Calculated properties

Au3Cu in I4/mmm, (100) surface, 9.9 Å film
functional: LDA
E_vac − E_F: 5.06 eV